First-principles data

According to HSE06 hybrid DFT, InGaAl2P4 in R3m (-1% biaxial strain in the (0001) plane) has a calculated bandgap of 1.82 eV.
In experiments on AlAs (F-43m), the band gap is 2.16 eV (cubic, indirect). According to DFT (PBE), zinc-blende AlAs in F-43m has a calculated bandgap of 1.50 eV.